First-principles data

## Ir (space group Fm-3m, cubic), He_i, most stable site, He next to 4 Ir
DFT-r2SCAN results
Bader charge on He: -0.09 e
Bader atomic volume of helium: 2.8 Å^3

## amorphous AlN, one He atom, at one cell's bottleneck, in a ring of 4 Al and 4 N atoms, centred 1.82 Å from the nearest atom of the undisturbed glass, closest contact He to Al 1.96 Å, at the transition state
r²SCAN+rVV10 results
remark: a learned potential made the glass
He Bader charge: -0.09 e
maximum atomic displacement of the glass: 0.21 Å
energy cost of deforming the glass: 0.41 eV